Within rev-vdW-DF2//r2SCAN+rVV10, the reaction Ga-O-H* + Zr(NMe2)4 → Ga-O-Zr(NMe2)3* + HNMe2 (next cycle's ligand exchange; following O-H* + GaMe3 → O-GaMe2* + CH4 and then O-GaMe2* + H2O → O-GaMe(OH)* + CH4 and then O-GaMe(OH)* + H2O → O-Ga(OH)2* + CH4; the grafted Ga is bonded to one O and one OH of the surface) on hydroxylated α-cristobalite SiO$_{2}$(101) (single silanols, 4.9 OH/nm²) (1.63 nm² cell) (remark: not checked against measurements; includes a rearrangement of the surface; the starting surface has a lower form) is found to have a binding energy of the reactant to the surface (negative if bound) of -2.22 eV.

Within r2SCAN+rVV10, the reaction O-H* + Ta(NMe2)5 → O-Ta(NMe2)4* + HNMe2 (first ligand exchange) on 2×1-reconstructed Ge(100) with OH and H sharing each dimer and no alternation of the OH side along the row (1.28 nm² cell) (remark: not checked against measurements) is found to have an E$_{ads}$ of the unreacted molecule (negative = bound) of -1.04 eV, a reaction energy after desorption of the gaseous product, relative to the separated reactants of -1.28 eV, an overall reaction energy at the best site found, separated reactants to separated products of -1.52 eV, an energy of reaction from isolated reactants to adsorbed products, before any product desorbs of -2.30 eV and a product desorption energy of 1.02 eV.